Computed values

PBE+D3(BJ) run on LiMgBi intermetallic (No. 129) finished: N(E) within ~0.2 eV of E_F = 0.204 states/eV per atom
DFT-PBE run on platinum nickel silicide (PtNiSi2) (No. 31), +3% uniaxial strain along [010] finished: N(E) within ~0.2 eV of E_F = 0.282 states/eV per atom, strain energy = 6.440 meV/atom, applied uniaxial stress (σ > 0 for tension) = 4.713 GPa
DFT-PBE run on Ti4TaGa4Al intermetallic (No. 12), -2% uniaxial strain along [001] finished: N(E) within ~0.2 eV of E_F = 0.677 states/eV per atom, strain energy = 3.486 meV/atom, applied uniaxial stress (σ > 0 for tension) = -3.122 GPa
r2SCAN+rVV10 run on vanadium platinum telluride (VPt2Te6) (No. 12) finished: N(E) within ~0.2 eV of E_F = 0.343 states/eV per atom, spin polarization near the Fermi level = 18.90 %, largest single-site spin moment (m_max) = 2.023 μB
DFT-PBEsol run on rock-salt TiN, +1% uniaxial strain along [110], other dimensions held finished: N(E) within ~0.2 eV of E_F = 0.409 states/eV per atom, average Fermi velocity = 7.219 10⁵ m/s, strain energy = 1.480 meV/atom, applied uniaxial stress (σ > 0 for tension) = 5.410 GPa
DFT-PBE run on lutetium niobium selenide (LuNbSe4) (No. 187), -0.5% biaxial strain in the (0001) plane finished: N(E) within ~0.2 eV of E_F = 1.035 states/eV per atom
DFT-PBEsol run on NbSiC2 (P3m1) finished: N(E) within ~0.2 eV of E_F = 0.388 states/eV per atom
DFT-PBE run on VZrCN (P4/mmm) (remark: doubtful) finished: N(E) within ~0.2 eV of E_F = 0.650 states/eV per atom, average Fermi velocity = 4.204 10⁵ m/s
TPSS run on bismuth titanium oxide (BiTiO3) (No. 221) finished: N(E) within ~0.2 eV of E_F = 0.452 states/eV per atom
SCAN run on SnTa3CGe3 (No. 8) finished: N(E) within ~0.2 eV of E_F = 0.344 states/eV per atom
DFT-PBE run on L12-ordered Au3Cu, +1% biaxial strain in the (001) plane (remark: doubtful) finished: N(E) within ~0.2 eV of E_F = 0.261 states/eV per atom
DFT-r2SCAN run on Ag3BO3 (No. 155), -1.2% uniaxial strain along [0001] (remark: doubtful: the average over energy may be far from the value at the Fermi level itself, and can even change the other way) finished: N(E) within ~0.2 eV of E_F = 0.199 states/eV per atom
DFT-PBE run on scandium aluminum arsenide (ScAl2As3) (No. 187), on the lattice of ScAl2P3 finished: N(E) within ~0.2 eV of E_F = 0.223 states/eV per atom
RPBE run on PtGaAl intermetallic (No. 166), on the lattice of AuGaAl finished: N(E) within ~0.2 eV of E_F = 0.390 states/eV per atom
DFT-PBE run on AuAg3In2 intermetallic (No. 187), at 8 GPa finished: N(E) within ~0.2 eV of E_F = 0.208 states/eV per atom
DFT-PBEsol run on Mo2Ni intermetallic (No. 225) finished: N(E) within ~0.2 eV of E_F = 1.276 states/eV per atom